Computed values

monoclinic BaPt₂GeBi (P2₁/m) by HISS+SOC → D(E) averaged from about 0.2 eV below to about 0.2 eV above E_F 0.236 states/eV per atom
orthorhombic lithium orthoniobate (Pmn2₁), (010) surface plane, 11.2 Å slab by LDA → electron affinity 1.44 eV
trigonal Mn₂Rh₃Ge (P3̄m1), neutral antisite Mn on the Rh sublattice (next to 2 Ge and 6 Mn), 36-atom supercell by AM05 (remark: doubtful) → D(E) averaged from about 0.4 eV below to about 0.4 eV above E_F 0.474 states/eV per atom, spin polarization ratio near the Fermi energy 54.08 %, total magnetic moment per cell 51.99 Bohr magnetons, largest local spin magnetic moment μ_spin 3.571 Bohr magnetons
tetragonal Ca₂MnPd₉ (P4/mmm), neutral Pd vacancy (site 4 of 4), 24-atom cell, μ_i = μ_i(pure element) by r2SCAN → E_f 1.12 eV
tetragonal Sc₂TiMnSi₂ (P4̄m2) by r2SCAN (remark: doubtful) → total magnetic moment per atom 0.23 μB per atom
zirconium nitride chloride, 2D sheet by HSE06 → calculated maximum bandgap in the neighbourhood of the Fermi energy 2.921 eV, calculated highest occupied to lowest unoccupied eigenvalue gap 2.921 eV
tetragonal Fe₆CoSi (P4/mmm) by PBEsol → lattice constant a 3.941 angstrom, cell length c 5.551 angstrom
Y2Pt2Sn (P4/mbm), Ag substituting for Pt, 1 in 12 by BEEF-vdW (remark: doubtful: it includes the strain energy of another functional's geometry) → ΔE_sub 1.57 eV
rhombohedral Ti₂RhC (R3̄m), (112̄0) surface plane, 7.4 Å slab by HSE12 (remark: doubtful: it includes the strain energy of another functional's geometry) → surface formation energy 2.52 J/m^2
CrAl4, (101) film, about 12 Å thick ({215} on the underlying tetragonal axes), with In for the outermost Al by HSEsol → total magnetic moment per atom 0.58 μB per atom
In₂Ga₄Te₅Se, Sb incorporated on the Te sublattice (site 3 of 5) in a sheet, substituted fraction x = 1/15 by HSE12 → calculated maximum bandgap in the neighbourhood of the Fermi energy 1.685 eV, total magnetic moment per cell 1 Bohr magnetons, largest local spin magnetic moment μ_spin 0.283 Bohr magnetons
bridgmanite (magnesium metasilicate) (Pnma), Ta incorporated on the Mg sublattice, substituted fraction x = 1/8 by PBEsol → ΔE_sub 8.06 eV